DFT results

According to r2SCAN+SOC, the (110) In2AsSb surface (space group #122) (6.7 Å thick film) (remark: doubtful: it includes the strain energy of another functional's geometry) has a surface energy σ of 0.53 J m-2.

At the DFT-r2SCAN level, N-site P (P_{N}) (site 5 of 6) in tantalum molybdenum nitride (TaMo7N8) (space group #8) (substituted fraction x = 1/16) shows a substitution energy of 2.18 eV.

According to PBEsol+D3(BJ), the (100) LaInOSe2 surface (space group #129) (6.1 Å thick film) has a surface energy σ of 1.08 J m-2.

At the DFT-r2SCAN level, the (110) surface of LaY3In2 (space group Pmc21) (9.3 Å film) shows a workfunction of 3.49 eV.

According to DD-RSH-CAM, Mo-site Cr (Cr_{Mo}) in magnesium molybdenum nitride (MgMoN2) (space group #194) (12.5% Cr doping) has a calculated width of the largest electronic gap close to EF of 0.634 eV and a calculated E_LUMO − E_HOMO of 0.634 eV.

According to OFR2, Sn substituting for Ge in Ti2Ge (space group I4/mmm) (1 in 10) (remark: doubtful: it includes the strain energy of another functional's geometry) has a substitution energy of 1.06 eV.

According to DFT-r2SCAN, a neutral Fe vacancy (V_{Fe}) in barium lanthanum iron sulfide (BaLa2FeS5) (space group #140) (calculated in a cell of 36 atoms) has a calculated width of the largest electronic gap close to EF of 0.263 eV and a calculated E_LUMO − E_HOMO of 0.159 eV.

At the DD-RSH-CAM level, F-site Cl (Cl_{F}) (2-fold site) in Zn2SiF8 (space group #12) (substituted fraction x = 1/24) shows a calculated width of the largest electronic gap close to EF of 9.493 eV and a calculated E_LUMO − E_HOMO of 9.493 eV.

According to DFT-r2SCAN, intermetallic MnPt2Sn4 (space group #166) has a mean density of states in a window of roughly ±0.2 eV centred on EF of 0.300 states/eV per atom, a DOS spin polarization near EF of 5.32 % and a maximum local spin moment of 4.059 μB.

According to DFT-PBEsol, P-site Te (Te_{P}) in In3GaPSb3 (space group #160) (substituted fraction x = 1/4) has a substitution energy of -0.04 eV.

According to DFT-HSE06, the (001) intermetallic SrLa5In6 surface (space group #71) (8.3 Å thick film) has a workfunction of 3.35 eV.

According to TM, thallium zirconium telluride (Tl4ZrTe4) (space group #12) has a calculated electronic band gap of 0.47 eV.

At the DFT-PBEsol level, the (110) intermetallic ScTiNi2 surface (space group #123) (6.4 Å thick film) shows a mean density of states in a window of roughly ±0.2 eV centred on EF of 0.763 states/eV per atom.

According to DFT (LDA), Fe-site Bi (Bi_{Fe}) in iron germanide (Fe3Ge) (space group #221) (8.33% Bi doping) has a mean density of states in a window of roughly ±0.4 eV centred on EF of 0.889 states/eV per atom, a DOS spin polarization near EF of -42.48 %, a net spin magnetisation per cell of 27.54 μB and a maximum local spin moment of 2.644 μB.

According to DFT-r2SCAN, Sn substituting for Ge in ScNi9Ge2 (space group P4/mmm) (1 in 8) has a substitution energy of 0.59 eV.

According to DFT-HSE06, magnesium lanthanum vanadium oxide (MgLa2VO6) (space group #148) has a mean atomic volume of 11.8 A^3/atom.

According to DSH, Hg-site Sb (Sb_{Hg}) in HgGaAlS3Se (space group #1) (substituted fraction x = 1/5) has a calculated E_LUMO − E_HOMO of 1.401 eV, a net spin magnetisation per cell of 1 μB and a maximum local spin moment of 0.320 μB.

At the DFT-PBEsol level, a neutral Al vacancy (V_{Al}) in intermetallic MnAl2 (space group #70) (24-atom cell, Al-rich growth conditions) shows an energy of formation of 2.27 eV.

At the DFT-HSE06 level, a neutral Sc-on-Se antisite (5-fold site) in La3Y3ScSe8 (space group R-3m) (30-atom cell, from the pure elements) (remark: doubtful: it includes the strain energy of another functional's geometry) shows an energy of formation of 4.61 eV.

At the DFT-PBEsol level, Al6PAs5 (space group C2) shows a lowest ω_opt(Γ) (< 0 if imaginary) of 91.91 cm⁻¹.

According to DFT-r2SCAN, a neutral Ti-on-Al antisite defect (Ti_{Al}) (site 2 of 2) in intermetallic Ti3TaAl4 (space group #12) (32-site supercell, all Δμ = 0 relative to the elemental phases) has an energy of formation of 0.91 eV.

At the MEAM (force field) level, the (10-11) surface of Ti6Co7 (space group R-3m) (4.0 Å film) shows a surface energy σ of 2.71 J m-2.

At the DFT-PBEsol level, the (110) face of silver palladium cobalt fluoride (Ag2PdCoF6) (space group #2) (9.6 Å thick film) shows an average nearest-neighbour interatomic distance of 2.007 Å, a film thickness measured between the outermost atomic centers of 8.971 Å and a min. internuclear distance of 1.831 Å.

According to DFT-r2SCAN, a neutral Ir vacancy (V_{Ir}) (site 3 of 3) in La2Ir4AsP3 (space group #115) (calculated in a cell of 30 atoms) has a mean outward displacement of first-shell atoms from the defect site of 0.029 Å and a maximum host-atom displacement of 0.239 Å.